| formula | space group | case | functional | cell volume per atom [Å³ per atom] |
|---|---|---|---|---|
| InPtZrLi | F-43m, No. 216 | biaxial ε∥ = +1%, (001) plane | AM05 | 17 |
| Mo₅W₂Al | I4/mmm, No. 139 | - | DFT (r2SCAN) | 16 |
| Ba2Au2In | Immm | - | PET-MAD-S 1.6 (machine-learned potential) | 31 |
| Sr6SeSTe4 | C2/m | - | PET-MAD-S 1.6 (machine-learned potential) | 34 |
| SnAl₂SrO₆ | R-3, No. 148 | - | DFT (r2SCAN) | 13 |
| BeCsBr₃ | C2/m, No. 12 | - | optPBE-vdW | 34 |
| WCs₃O₃F₃ | R3, No. 146 | - | DFT (r2SCAN) | 22 |
| ZnNiPdCa₂ | Imm2, No. 44 | - | hybrid DFT (HSE06) | 21 |